First-principles data

We ran r2SCAN0 on K3TaTe4 in #217 and found that its computed band-gap energy is 2.79 eV.

When B3As2Sb in #44 (-1.2% biaxial strain in the (010) plane) is calculated with TASK, the computed band-gap energy is 1.01 eV.

When BaAu2SnS2Se2 in C2 (on the lattice of BaAg2SnS2Se2) is calculated with vdW-DF3-opt1 (remark: doubtful: the gap is so narrow that the bands may be crossed or inverted), the computed band-gap energy is 0.02 eV.

When InAl2As2P in #8 is calculated with LDA, the computed band-gap energy is 0.81 eV.

We ran HSE06 on Sc2PBi in #194 (+1.5% biaxial strain in the (11-20) plane, other dimensions held) and found that its computed band-gap energy is 0.00 eV.

We ran WC on SrAgBi in I41md (at 1 GPa) and found that its computed band-gap energy is 0.00 eV.

When Mg2CdO3 in C2/c is calculated with HSEsol, the computed band-gap energy is 3.02 eV.

We ran HSE06 on HfNb3S6 in #148 and found that its computed band-gap energy is 1.12 eV.